Relaxed structures from a DFT study of interstitial N at the threading mixed (a+c) dislocation in GaN (P63mc)

They can include metastable forms and reference structures, such as a clean host or a free molecule. Learned potentials proposed many of the starting structures, and made any amorphous part.

The defect in the dipole's cell (Ga336N337, charge -1), relaxed in r2SCAN:
673
Lattice="19.2073 -19.3712 2.4399 18.9034 19.3712 -3.2153 0 0 10.3674" pbc="T T T"
N 21.717 9.214 -1.769
N 16.973 12.003 -1.843
N 23.353 11.991 -1.781
N 20.191 11.983 -1.74
N 15.68 14.859 -1.747
Ga 13.683 10.183 -1.566
N 18.824 14.77 -1.624
N 21.972 14.76 -1.616
Ga 28.043 7.439 -1.502
Ga 26.455 10.156 -1.365
N 20.679 17.544 -1.402
N 17.525 17.597 -1.386
Ga 16.899 10.129 -1.268
Ga 15.362 12.983 -1.28
Ga 24.916 7.418 -1.198
Ga 23.307 10.155 -1.171
Ga 24.951 12.912 -1.174
Ga 26.621 4.706 -1.127
Ga 18.548 7.357 -1.14
Ga 21.759 7.388 -1.083
Ga 20.123 10.133 -1.139
Ga 18.598 12.904 -1.103
Ga 21.794 12.906 -1.072
Ga 20.331 4.617 -0.917
Ga 23.508 4.645 -0.943
Ga 17.284 15.715 -0.934
Ga 20.426 15.679 -0.907
Ga 28.588 2.067 -0.798
Ga 25.447 1.909 -0.709
Ga 19.14 18.469 -0.674
Ga 35.355 0.988 -0.59
Ga 32.196 1.246 -0.587
Ga 19.131 1.83 -0.633
Ga 22.29 1.867 -0.644
Ga 30.306 -0.558 -0.483
Ga 27.323 -0.812 -0.373
N 32.567 4.776 -0.357
Ga 24.19 -0.89 -0.349
N 7.084 4.637 -0.283
Ga 12.851 0.545 -0.129
Ga 34.168 3.777 -0.095
N 10.359 4.579 -0.118
N 8.852 7.382 -0.079
Ga 9.892 0.846 0.033
Ga 6.748 0.916 0.047
N 30.971 -4.56 0.084
Ga 29.226 -3.55 0.141
Ga 3.588 0.925 0.068
N 10.496 10.177 0.064
N 12.119 7.326 0.207
Ga 16.776 -3.797 0.311
Ga 5.452 3.697 0.268
Ga 8.662 3.669 0.33
N 29.56 4.786 0.276
N 13.725 4.415 0.403
Ga 7.205 6.466 0.446
N 27.983 7.463 0.438
N 13.731 10.176 0.407
Ga 11.932 3.584 0.555
Ga 10.428 6.42 0.628
N 15.331 7.291 0.587
N 26.411 10.179 0.579
Ga 31.209 -6.422 0.69
N 12.201 -4.776 0.727
Ga 31.192 4.054 0.735
N 24.894 7.415 0.748
N 16.924 10.13 0.698
N 15.39 12.989 0.686
Ga 15.389 -6.589 0.832
N 26.595 4.685 0.815
N 18.566 7.337 0.823
Ga 12.075 9.218 0.84
N 20.124 10.136 0.818
N 23.286 10.165 0.779
N 24.907 12.945 0.775
N 10.643 -7.443 0.889
N 17.123 4.513 0.922
Ga 29.608 6.591 0.892
N 21.761 7.376 0.871
N 18.596 12.922 0.858
N 21.768 12.929 0.882
N 20.356 4.586 1.042
N 23.517 4.625 1.008
Ga 13.673 6.302 1.01
N 17.24 15.742 1.024
N 20.385 15.714 1.048
Ga 13.839 -9.275 1.077
N 31.72 -3.869 1.139
N 33.63 -1.526 1.077
Ga 28.021 9.265 1.067
Ga 13.681 12.067 1.051
N 7.559 -7.393 1.243
Ga 13.841 -4.063 1.186
N 25.473 1.883 1.249
N 28.64 2 1.152
Ga 15.275 9.186 1.185
Ga 12.274 -6.588 1.338
N 9.236 -4.67 1.273
N 32.234 1.34 1.346
N 16.002 1.647 1.345
N 19.155 1.787 1.326
N 22.315 1.839 1.312
Ga 26.504 6.525 1.317
Ga 24.884 9.244 1.347
N 19.097 18.51 1.278
N 30.297 -0.538 1.442
N 35.401 1.089 1.365
Ga 28.197 3.827 1.408
Ga 16.949 6.41 1.4
Ga 18.512 9.206 1.409
Ga 16.941 11.991 1.365
Ga 10.692 -9.247 1.505
N 6.186 -4.611 1.506
Ga 33.48 -3.412 1.451
Ga 20.188 6.455 1.548
Ga 23.371 6.479 1.519
Ga 21.721 9.225 1.461
Ga 20.173 11.976 1.485
Ga 23.353 11.988 1.452
Ga 15.548 14.825 1.493
N 11.208 -1.986 1.564
N 21.052 -0.959 1.645
N 24.202 -0.918 1.603
N 27.317 -0.821 1.57
Ga 15.593 3.523 1.576
Ga 18.776 14.747 1.604
Ga 21.946 14.746 1.616
N 8.076 -1.85 1.69
N 14.757 -1.361 1.699
N 17.884 -1.051 1.714
Ga 18.802 3.659 1.737
Ga 25.131 3.735 1.676
Ga 9.17 -6.508 1.786
N 4.927 -1.83 1.774
Ga 35.236 -0.78 1.816
N 12.831 0.574 1.8
Ga 21.99 3.701 1.761
N 34.144 3.872 1.839
Ga 20.645 17.521 1.826
Ga 17.484 17.553 1.831
Ga 10.838 -3.823 1.853
N 22.961 -3.71 1.912
N 26.101 -3.675 1.919
Ga 32.125 -0.627 1.913
N 19.835 -3.747 2.004
N 29.167 -3.491 2.016
N 3.617 0.949 2.022
N 6.774 0.943 2.001
N 9.906 0.885 1.984
Ga 23.953 0.952 2.027
Ga 27.131 1.042 1.97
Ga 30.348 1.419 2.024
N 23.076 -14.726 2.128
N 24.776 -6.47 2.135
Ga 7.785 -3.708 2.143
Ga 17.659 0.838 2.095
Ga 20.792 0.915 2.065
N 19.908 -14.718 2.205
N 24.821 -11.977 2.243
N 23.25 -9.234 2.244
N 21.594 -6.491 2.17
N 16.75 -3.88 2.247
Ga 14.652 0.584 2.244
Ga 33.849 2.015 2.153
N 5.477 3.722 2.225
N 21.625 -11.983 2.269
N 26.464 -9.216 2.29
N 28.011 -6.419 2.262
Ga 4.666 -3.689 2.271
Ga 25.845 -1.794 2.332
Ga 28.985 -1.658 2.306
N 8.693 3.703 2.292
N 16.784 -14.66 2.404
N 18.469 -11.972 2.44
N 20.079 -9.251 2.354
N 18.455 -6.539 2.364
Ga 19.534 -1.88 2.426
Ga 22.686 -1.838 2.358
Ga 12.88 -1.395 2.404
Ga 9.718 -0.999 2.389
N 7.227 6.485 2.405
Ga 16.381 -2.033 2.527
Ga 3.384 -0.916 2.51
Ga 6.544 -0.926 2.461
N 11.965 3.604 2.512
Ga 19.63 -18.441 2.554
N 16.927 -9.259 2.621
N 31.317 -6.42 2.633
Ga 24.584 -4.592 2.628
N 31.072 3.773 2.552
N 10.464 6.436 2.595
Ga 21.484 -15.68 2.737
Ga 21.446 -4.626 2.669
Ga 27.784 -4.506 2.721
Ga 11.569 1.709 2.713
Ga 8.397 1.824 2.728
Ga 5.23 1.855 2.721
N 15.331 -11.94 2.764
Ga 23.21 -7.379 2.821
N 15.329 -6.561 2.771
Ga 18.364 -4.685 2.848
Ga 2.07 1.856 2.753
N 29.543 6.536 2.83
N 12.114 9.208 2.815
Ga 18.344 -15.669 2.858
Ga 20.06 -12.918 2.949
Ga 23.22 -12.909 2.852
Ga 21.684 -10.157 2.931
Ga 24.859 -10.132 2.894
Ga 20.07 -7.414 2.94
Ga 26.411 -7.339 2.856
Ga 7.105 4.616 2.94
Ga 32.675 4.689 2.891
Ga 28.066 -10.123 3.012
N 13.781 -9.243 3.017
Ga 31.423 -4.412 3.026
N 13.72 -3.777 3.003
N 13.735 6.309 2.989
N 27.97 9.238 3.008
N 13.713 12.099 3.033
Ga 18.543 -10.166 3.12
Ga 29.65 -7.288 3.101
Ga 10.365 4.542 3.095
Ga 8.844 7.38 3.139
Ga 16.935 -12.889 3.192
N 12.202 -11.901 3.21
Ga 16.956 -7.444 3.233
N 15.305 9.19 3.159
N 12.211 -6.529 3.277
Ga 15.307 -4.723 3.327
N 28.099 3.736 3.347
N 26.448 6.482 3.261
N 24.856 9.228 3.294
Ga 10.471 10.196 3.275
N 16.97 12.005 3.335
N 10.636 -9.211 3.446
N 33.338 -3.447 3.37
N 16.975 6.391 3.367
Ga 12.079 7.317 3.415
N 18.528 9.202 3.371
N 21.716 9.215 3.415
N 20.187 11.985 3.444
N 23.351 11.992 3.403
Ga 15.407 -10.149 3.454
N 15.536 3.53 3.516
Ga 29.7 4.738 3.522
N 20.178 6.432 3.505
N 23.337 6.448 3.47
N 15.588 14.851 3.472
Ga 13.827 -12.812 3.61
N 25.066 3.68 3.623
Ga 13.76 4.434 3.637
Ga 13.666 10.199 3.613
N 18.798 14.767 3.565
N 21.962 14.76 3.569
Ga 13.835 -7.45 3.674
N 9.109 -6.465 3.73
N 18.761 3.629 3.696
N 21.941 3.659 3.716
Ga 28.043 7.441 3.682
N 10.74 -3.738 3.788
N 35.178 -0.772 3.764
Ga 15.292 7.311 3.796
Ga 26.454 10.157 3.819
N 20.67 17.542 3.783
N 17.506 17.587 3.793
Ga 12.263 -10.115 3.877
N 32.122 -0.585 3.854
N 27.077 0.977 3.932
Ga 16.895 10.129 3.913
Ga 15.349 12.952 3.894
Ga 12.35 -4.731 3.974
N 17.612 0.796 4.045
N 20.739 0.866 4.019
N 23.893 0.9 3.983
N 30.297 1.333 3.967
Ga 18.547 7.358 4.043
Ga 24.915 7.418 3.986
Ga 20.121 10.134 4.045
Ga 23.306 10.155 4.013
Ga 24.95 12.912 4.01
Ga 10.71 -7.423 4.134
N 7.718 -3.658 4.088
N 33.853 2.093 4.104
Ga 17.079 4.567 4.134
Ga 26.622 4.706 4.057
Ga 21.759 7.388 4.101
Ga 18.593 12.9 4.083
Ga 21.792 12.906 4.112
N 4.613 -3.648 4.221
N 14.616 0.555 4.177
Ga 23.509 4.645 4.242
Ga 17.256 15.714 4.246
N 22.639 -1.888 4.313
N 25.807 -1.844 4.291
N 28.963 -1.749 4.272
Ga 33.531 -1.731 4.279
N 12.826 -1.321 4.339
N 9.659 -0.947 4.348
Ga 20.331 4.617 4.266
Ga 20.412 15.678 4.278
N 19.485 -1.935 4.38
N 6.487 -0.879 4.416
Ga 28.597 2.067 4.383
N 19.66 -18.403 4.509
Ga 7.584 -7.393 4.484
Ga 9.266 -4.694 4.518
N 16.379 -2.112 4.477
N 3.335 -0.874 4.463
Ga 22.293 1.867 4.539
Ga 25.453 1.907 4.477
Ga 19.128 18.464 4.509
N 21.403 -4.666 4.62
N 24.578 -4.626 4.586
Ga 35.367 0.998 4.591
Ga 32.213 1.244 4.585
Ga 15.982 1.724 4.567
Ga 19.132 1.83 4.551
N 21.504 -15.653 4.69
Ga 6.177 -4.626 4.744
N 27.814 -4.562 4.693
Ga 30.335 -0.552 4.686
N 11.506 1.792 4.67
N 2.024 1.896 4.706
N 5.188 1.895 4.675
N 8.358 1.871 4.684
N 18.358 -15.62 4.806
N 23.228 -12.892 4.806
N 23.187 -7.395 4.774
N 26.405 -7.359 4.819
N 18.289 -4.742 4.792
Ga 11.157 -2.071 4.798
Ga 24.202 -0.89 4.832
Ga 27.349 -0.821 4.811
N 32.571 4.782 4.829
N 20.054 -12.896 4.897
N 21.668 -10.153 4.881
N 24.861 -10.13 4.851
N 20.023 -7.434 4.887
Ga 8.045 -1.882 4.918
Ga 14.731 -1.278 4.938
Ga 17.871 -0.989 4.936
Ga 21.041 -0.922 4.872
N 7.086 4.641 4.901
N 28.088 -10.125 4.977
N 31.128 -4.447 4.973
Ga 4.897 -1.851 5.004
N 16.907 -12.86 5.132
N 18.507 -10.164 5.064
N 29.67 -7.315 5.068
Ga 22.969 -3.677 5.144
Ga 12.852 0.545 5.054
Ga 34.172 3.782 5.088
N 10.36 4.582 5.066
N 8.857 7.391 5.105
N 16.887 -7.473 5.175
Ga 19.835 -3.707 5.238
Ga 26.154 -3.636 5.153
Ga 9.893 0.846 5.217
Ga 6.75 0.917 5.231
N 10.513 10.197 5.245
Ga 18.127 -17.476 5.275
N 15.19 -4.814 5.263
Ga 29.439 -3.585 5.267
Ga 3.591 0.925 5.251
Ga 19.964 -14.746 5.441
Ga 23.113 -14.748 5.359
N 15.352 -10.161 5.395
Ga 21.602 -6.463 5.402
Ga 24.772 -6.435 5.36
N 12.12 7.333 5.391
N 13.764 -12.839 5.549
Ga 21.658 -11.989 5.503
Ga 24.834 -11.978 5.469
Ga 23.262 -9.217 5.475
Ga 26.457 -9.196 5.513
Ga 27.987 -6.384 5.474
Ga 16.778 -3.796 5.494
Ga 5.454 3.699 5.451
Ga 8.663 3.671 5.513
N 29.556 4.789 5.46
Ga 16.859 -14.706 5.644
Ga 20.109 -9.24 5.591
N 13.759 -7.484 5.613
Ga 18.481 -6.51 5.605
N 13.724 4.418 5.585
Ga 7.209 6.47 5.629
N 27.982 7.464 5.622
N 13.719 10.201 5.589
Ga 18.523 -11.987 5.679
Ga 11.933 3.586 5.738
N 12.2 -10.141 5.817
Ga 31.232 -6.219 5.788
Ga 10.43 6.424 5.812
N 15.328 7.299 5.769
N 26.41 10.18 5.763
Ga 16.978 -9.268 5.863
N 12.201 -4.776 5.911
Ga 31.192 4.064 5.912
N 24.894 7.414 5.932
N 16.923 10.134 5.88
N 15.393 12.987 5.863
Ga 15.399 -11.973 6.005
Ga 15.39 -6.589 6.016
N 26.596 4.683 5.999
N 18.566 7.339 6.006
Ga 12.078 9.223 6.028
N 20.122 10.138 6.002
N 23.285 10.165 5.963
N 18.589 12.925 6.043
N 24.905 12.945 5.958
N 10.643 -7.442 6.073
N 17.122 4.515 6.105
Ga 29.607 6.593 6.076
N 21.761 7.376 6.055
N 21.765 12.93 6.065
N 20.357 4.586 6.226
N 23.52 4.622 6.193
Ga 13.673 6.305 6.194
Ga 13.688 12.09 6.23
N 17.19 15.747 6.193
N 20.366 15.714 6.231
Ga 13.839 -9.274 6.261
N 33.552 -1.61 6.26
N 28.645 1.995 6.336
Ga 28.02 9.265 6.251
N 7.558 -7.392 6.427
Ga 13.841 -4.063 6.37
N 25.485 1.872 6.435
Ga 15.272 9.195 6.366
Ga 12.27 -11.939 6.453
Ga 12.274 -6.588 6.522
N 9.235 -4.67 6.457
N 32.242 1.331 6.53
N 16.003 1.647 6.529
N 19.157 1.787 6.51
N 22.32 1.837 6.496
Ga 26.504 6.524 6.5
Ga 24.883 9.244 6.531
N 19.082 18.505 6.461
Ga 33.395 -3.446 6.64
N 30.315 -0.555 6.618
N 35.384 1.058 6.55
Ga 28.197 3.822 6.592
Ga 16.948 6.412 6.584
Ga 18.511 9.207 6.593
Ga 21.72 9.225 6.645
Ga 16.941 11.99 6.558
Ga 23.351 11.989 6.636
Ga 10.692 -9.246 6.689
N 6.182 -4.611 6.691
N 11.208 -1.987 6.748
Ga 20.188 6.455 6.731
Ga 23.371 6.477 6.703
Ga 20.17 11.979 6.67
Ga 15.519 14.802 6.676
N 21.061 -0.96 6.828
N 24.22 -0.923 6.787
N 27.358 -0.859 6.762
Ga 15.595 3.523 6.76
Ga 21.935 14.747 6.799
Ga 18.75 14.752 6.788
N 8.075 -1.85 6.874
N 14.759 -1.36 6.883
N 17.889 -1.051 6.897
Ga 18.803 3.66 6.921
Ga 21.992 3.7 6.945
Ga 25.135 3.728 6.859
Ga 9.169 -6.508 6.97
Ga 10.837 -3.823 7.037
N 4.923 -1.831 6.959
Ga 35.206 -0.814 6.986
N 12.832 0.573 6.984
N 34.145 3.867 7.023
Ga 20.637 17.521 7.01
Ga 17.47 17.553 7.024
N 22.992 -3.709 7.097
N 26.184 -3.674 7.11
Ga 32.128 -0.589 7.109
N 18.079 -17.437 7.228
N 19.847 -3.746 7.188
N 3.614 0.947 7.206
N 6.773 0.942 7.184
N 9.906 0.885 7.167
Ga 20.795 0.914 7.248
Ga 23.959 0.948 7.21
Ga 27.146 1.021 7.151
Ga 30.348 1.427 7.206
N 23.079 -14.723 7.312
N 24.789 -6.466 7.317
Ga 7.783 -3.708 7.327
N 29.466 -3.582 7.262
Ga 17.661 0.837 7.279
Ga 33.85 2.014 7.34
N 19.912 -14.714 7.389
N 24.824 -11.973 7.426
N 23.255 -9.23 7.428
N 21.601 -6.489 7.353
N 28.026 -6.42 7.439
N 16.756 -3.879 7.43
Ga 14.653 0.584 7.428
N 5.475 3.72 7.408
N 21.628 -11.98 7.453
N 20.082 -9.249 7.537
N 26.471 -9.208 7.475
N 18.458 -6.538 7.548
Ga 4.66 -3.69 7.455
Ga 22.696 -1.838 7.541
Ga 25.86 -1.795 7.521
Ga 29.037 -1.697 7.481
N 8.692 3.701 7.476
N 16.788 -14.655 7.588
N 18.472 -11.969 7.623
Ga 19.539 -1.88 7.609
Ga 12.881 -1.395 7.587
Ga 9.718 -0.999 7.572
Ga 6.542 -0.927 7.645
N 7.224 6.48 7.588
Ga 19.635 -18.439 7.737
Ga 16.383 -2.032 7.71
Ga 3.379 -0.918 7.693
N 11.966 3.602 7.696
N 31.071 3.761 7.728
N 16.929 -9.257 7.805
N 31.322 -6.263 7.817
Ga 24.627 -4.589 7.807
N 10.464 6.433 7.779
Ga 21.487 -15.678 7.921
N 15.333 -11.937 7.948
Ga 21.463 -4.623 7.851
Ga 27.872 -4.512 7.878
Ga 11.569 1.708 7.896
Ga 8.397 1.823 7.911
Ga 2.065 1.853 7.937
Ga 5.228 1.853 7.904
Ga 18.349 -15.664 8.043
Ga 23.222 -12.906 8.035
Ga 23.218 -7.374 8.004
Ga 26.42 -7.332 8.043
N 15.331 -6.56 7.954
Ga 18.371 -4.684 8.031
N 29.544 6.532 8.014
N 12.117 9.203 8.002
Ga 20.063 -12.915 8.133
Ga 21.688 -10.154 8.115
Ga 24.863 -10.128 8.077
Ga 20.074 -7.411 8.124
Ga 7.103 4.613 8.123
Ga 32.673 4.682 8.074
Ga 28.074 -10.113 8.192
N 13.782 -9.242 8.201
N 13.722 -3.777 8.186
N 13.737 6.306 8.173
N 27.971 9.236 8.191
N 13.736 12.081 8.202
Ga 18.545 -10.164 8.304
Ga 29.66 -7.271 8.251
Ga 10.365 4.539 8.279
Ga 8.84 7.371 8.322
N 15.313 9.182 8.338
Ga 16.937 -12.886 8.375
N 12.202 -11.9 8.394
Ga 16.959 -7.442 8.416
N 26.448 6.482 8.444
N 12.212 -6.529 8.461
Ga 15.31 -4.722 8.509
Ga 31.304 -4.417 8.516
N 33.136 -3.539 8.541
N 28.098 3.734 8.53
N 16.978 6.388 8.55
N 24.856 9.228 8.477
Ga 10.456 10.166 8.46
Ga 15.408 -10.146 8.638
N 10.636 -9.211 8.63
Ga 12.08 7.311 8.6
N 18.53 9.201 8.555
N 15.537 3.528 8.7
Ga 29.701 4.733 8.705
N 20.179 6.431 8.688
N 23.337 6.447 8.653
Ga 13.829 -12.808 8.794
N 25.065 3.68 8.805
Ga 13.761 4.431 8.821
Ga 13.835 -7.449 8.857
N 9.109 -6.465 8.913
N 35.148 -0.802 8.93
N 18.761 3.628 8.879
N 21.94 3.659 8.899
N 10.739 -3.738 8.972
N 32.094 -0.592 9.045
Ga 15.296 7.305 8.981
Ga 12.263 -10.114 9.061
N 27.069 0.974 9.11
N 30.283 1.322 9.146
Ga 12.351 -4.73 9.157
N 17.611 0.795 9.228
N 20.737 0.866 9.201
N 23.888 0.899 9.166
Ga 10.71 -7.422 9.318
N 7.715 -3.658 9.272
N 33.843 2.082 9.288
Ga 17.08 4.566 9.318
N 4.606 -3.649 9.405
N 28.934 -1.762 9.44
N 14.615 0.555 9.361
N 22.631 -1.89 9.495
N 25.79 -1.85 9.474
Ga 33.498 -1.701 9.514
N 12.825 -1.321 9.522
N 9.658 -0.947 9.531
N 19.481 -1.936 9.563
N 3.328 -0.876 9.646
N 6.484 -0.88 9.6
N 19.655 -18.41 9.693
Ga 7.583 -7.392 9.668
Ga 9.264 -4.694 9.701
N 16.377 -2.112 9.66
N 21.393 -4.67 9.8
N 24.553 -4.636 9.76
N 27.748 -4.598 9.827
Ga 15.981 1.724 9.751
N 21.502 -15.657 9.874
Ga 6.173 -4.625 9.927
N 11.506 1.791 9.853
N 2.019 1.894 9.889
N 5.185 1.893 9.858
N 8.357 1.87 9.867
N 18.352 -15.631 9.991
N 23.226 -12.895 9.989
N 24.857 -10.135 10.034
N 23.182 -7.399 9.957
N 26.397 -7.368 10.005
N 18.285 -4.744 9.975
Ga 11.156 -2.072 9.982
N 20.052 -12.9 10.081
N 21.665 -10.157 10.065
N 20.02 -7.436 10.07
Ga 8.043 -1.882 10.101
Ga 14.73 -1.279 10.121
Ga 17.868 -0.99 10.12
Ga 21.035 -0.922 10.056
N 18.505 -10.166 10.248
N 28.081 -10.138 10.156
N 29.65 -7.353 10.223
Ga 4.893 -1.851 10.187
N 16.906 -12.863 10.316
Ga 22.956 -3.679 10.326
Ga 26.113 -3.648 10.334
N 16.886 -7.475 10.359
N 15.188 -4.815 10.446
Ga 19.83 -3.708 10.421
Ga 18.117 -17.491 10.457
Ga 23.111 -14.751 10.542
Ga 24.765 -6.44 10.545
Ga 19.96 -14.751 10.624
N 15.351 -10.164 10.579
Ga 21.598 -6.464 10.586
N 13.763 -12.844 10.733
Ga 21.656 -11.992 10.687
Ga 24.831 -11.982 10.653
Ga 23.259 -9.221 10.658
Ga 26.452 -9.204 10.697
Ga 27.976 -6.397 10.665
Ga 16.859 -14.708 10.828
Ga 20.107 -9.241 10.774
N 13.759 -7.485 10.797
Ga 18.479 -6.511 10.789
Ga 18.522 -11.989 10.862
N 12.2 -10.143 11
Ga 16.976 -9.269 11.046
Ga 15.398 -11.975 11.19
Ga 12.27 -11.94 11.638
N 18.068 -17.448 12.408
